Computed values

Crystal & Symmetry & Case & Theory & Remark & Result \\
\hline
hexagonal tantalum disilicide (TaSi₂) & P6₂22, No. 180 & bound P–vacancy pair, with the vacancy on the Si site,, P coordinated by 5 Ta and 7 Si & PBEsol on rescaled r²SCAN geometries & not checked against measurements & vacancy trapping energy of interstitial phosphorus neglecting zero-point energy (positive when trapping is favorable) 6.23 eV; P–vacancy binding energy (relative to interstitial P, positive for attraction, with r2SCAN ZPE correction) 6.25 eV \\
orthorhombic rhodium silicide (RhSi) & Pnma, No. 62 & bound P–vacancy pair, with the vacancy on the Rh site,, P with 5 Rh and 3 Si neighbors, one Si leaving its site to form the antisite Si_Rh & r²SCAN+rVV10 on rescaled r²SCAN geometries & not checked against measurements; the lowest interstitial has a host atom off its site, which may take a high barrier to reach; in the undisturbed crystal it would dissolve less, bind to vacancies more strongly and perhaps move faster & vacancy trapping energy of interstitial phosphorus neglecting zero-point energy (positive when trapping is favorable) 2.45 eV; P–vacancy binding energy (relative to interstitial P, positive for attraction, with r2SCAN ZPE correction) 2.45 eV \\
WC & P-6m2 & P trapped at a vacancy of W, P next to 3 C and 1 W & PBEsol on rescaled r²SCAN geometries & not checked against measurements; the small cell strains the interstitial, raising its energy & vacancy trapping energy of interstitial phosphorus neglecting zero-point energy (positive when trapping is favorable) 7.15 eV; P–vacancy binding energy (relative to interstitial P, positive for attraction, with r2SCAN ZPE correction) 7.20 eV \\
hexagonal Ti₂AlC & P6₃/mmc, No. 194 & bound P–vacancy pair, with the vacancy on the Ti site,, P with 5 Ti and 7 Al neighbors, one Al leaving its site to form the antisite Al_Ti & r²SCAN+rVV10 on rescaled r²SCAN geometries & not checked against measurements; the lone vacancy reconstructs, with one Al atom moved from its own site to a site of Ti & vacancy trapping energy of interstitial phosphorus neglecting zero-point energy (positive when trapping is favorable) 2.92 eV; P–vacancy binding energy (relative to interstitial P, positive for attraction, with r2SCAN ZPE correction) 2.95 eV \\
tetragonal TiAlN₂ & I4₁/amd, No. 141 & bound P–vacancy pair, with the vacancy on the N site,, P coordinated by 3 Al and 3 Ti & DFT-r2SCAN & not checked against measurements; the small cell strains the interstitial, raising its energy & vacancy trapping energy of interstitial phosphorus neglecting zero-point energy (positive when trapping is favorable) 6.36 eV; E_b of interstitial P to the vacancy (with ZPE, E_b > 0 for attraction) 6.36 eV \\
orthorhombic titanium disilicide (TiSi₂) & Cmcm, No. 63 & bound P–vacancy pair, with the vacancy on the Ti site,, P in 8-fold Si coordination & DFT-r2SCAN & not checked against measurements; the lowest interstitial has a host atom off its site, which may take a high barrier to reach; in the undisturbed crystal it would dissolve less, bind to vacancies more strongly and perhaps move faster & vacancy trapping energy of interstitial phosphorus neglecting zero-point energy (positive when trapping is favorable) 2.81 eV; E_b of interstitial P to the vacancy (with ZPE, E_b > 0 for attraction) 2.81 eV \\
tetragonal titanium trialuminide (TiAl₃) & I4/mmm, No. 139 & bound P–vacancy pair, with the vacancy on the Ti site,, P with 3 Ti and 9 Al neighbors, one Al leaving its site to form the antisite Al_Ti & DFT-r2SCAN & not checked against measurements & vacancy trapping energy of interstitial phosphorus neglecting zero-point energy (positive when trapping is favorable) 2.21 eV; E_b of interstitial P to the vacancy (with ZPE, E_b > 0 for attraction) 2.22 eV \\